Simulation summary

hydroxylated α-cristobalite SiO2(101) (single silanols, 4.9 OH/nm²), band of the bend of OH bonded to Si (mixed with the Si-O stretch of OH bonded to Si; the lower in wavenumber of 2 such; one mode per cell) at the reacting site before the step O-HfCl3* + iPrOH → O-HfCl2(OiPr)* + HCl (earlier: HfCl4 binds at O-H and loses Cl as HCl), cell covering 1.6 square nanometres by DFT-PBEsol (remark: not checked against measurements) => infrared intensity (per cell, field normal to the surface) 85 km/mol